Simulation summary

When the (100) surface of La6ZnIn5 [Cmmm] (8.2 Å film) is calculated with DFT (r2SCAN) (remark: doubtful: it includes the strain energy of another functional's geometry), the surface energy is 0.9 J/m2. We ran WC on the (010) surface of Ga5NPAs3 [Cm] (7.6 Å film) (remark: doubtful: it includes the strain energy of another functional's geometry) and found that its surface energy is 0.6 J/m2. When the (110) surface of Y3ScAl4 [P4/mmm] (12.4 Å film) is calculated with hybrid DFT (HSE06) (remark: doubtful: it includes the strain energy of another functional's geometry), the surface energy is 1.2 J/m2. We ran MACE-MPA-0 (machine-learned potential) on a (11-20)-oriented surface of ordered Mg0.25Cd0.75S0.5Se0.5 [#160] (8.4 Å film) and found that its surface energy is 0.3 J/m2.